Simulation summary

fluorinated monoclinic HfO2(-111), with 18.3 F per nm², then modified (O replaced by 2 F: 2.3 per nm²), recoil ejection of HfF4 from the surface, outward-normal kick to the whole HfF₄ group incl. shared ligands, 3 Hf-F and 2 F-Hf bonds to the surface, Hf 1.52 Å below the highest atom, 1.31 nm² cell, 0 K, single trajectory at 10.42 eV recoil
functional: r²SCAN molecular dynamics
remark: may be off, as the trajectory didn't conserve energy well
magnetic moment summed over the atomic spheres of the HfF₄ at 20.04 fs: 0.00 Bohr magnetons
magnetic moment summed over the atomic spheres of the HfF₄ at 41.04 fs: 0.00 Bohr magnetons
magnetic moment summed over the atomic spheres of the HfF₄ at 65.04 fs: 0.00 Bohr magnetons
magnetic moment summed over the atomic spheres of the HfF₄ at 98.04 fs: 0.00 Bohr magnetons
magnetic moment summed over the atomic spheres of the HfF₄ at 142.74 fs: 0.00 Bohr magnetons
magnetic moment summed over the atomic spheres of the HfF₄ at 211.75 fs: 0.00 Bohr magnetons